Computed values

| crystal | system | method | remark | Al-I distance in the transition state (breaking bond) [Å] | magnitude of the transition state's imaginary frequency (rigid slab) [cm-1] | net Bader charge on the adsorbate in the transition state [e] | zero-point correction to the forward barrier [eV] |
|---|---|---|---|---|---|---|---|
| the reaction AlClI2* → AlClI* + I* on Al-terminated θ-CuAl2(001) | - | rev-vdW-DF2 | - | 3.50 | 47 | -1.29 | -0.01 |
| the reaction AlI* → Al* + I* on Al-terminated Al3Ti(110) | - | rev-vdW-DF2 | - | 3.02 | 34 | -0.48 | -0.01 |
| reaction AlI* → Al* + I* on Al/Ni-terminated NiAl(110) precovered with 3.2 I per nm² | cell cross-section 0.94 nm^2 | rev-vdW-DF2 | the barrier may be too high, as the path starts above the reactants' lowest state; an earlier saddle may be higher | 4.15 | 35 | 0.19 | -0.03 |
| *Al(N(CH3)2)3I → *Al(N(CH3)2)3 + *I on Al3Sc(111) (Al/Sc termination) | - | rev-vdW-DF2 | - | 3.07 | 38 | -0.96 | -0.06 |
| AlHI_ads → AlH_ads + I_ads on aluminum-terminated Al3Ta(110) | - | rev-vdW-DF2 | - | 3.62 | 26 | -0.98 | -0.04 |